Simulation summary

Crystal	Space group	System	Method	Remark	Nuclear quadrupole coupling constant of ⁸⁷Sr [MHz]	Site spin magnetisation (Voronoi-cell integration) [electrons]
tetragonal SrTiO3	I4/mcm	Ag on Ti's site, charge -2, spin 1/2, about Ci symmetry, nucleus: Sr with 12 O at 2.54 to 3.13 Å, 3.41 Å from the atom with the most spin, mean of 4 alike	PBEsol on HSE06 geometries	some of the distortion may be the host's own	-17.3	-0.001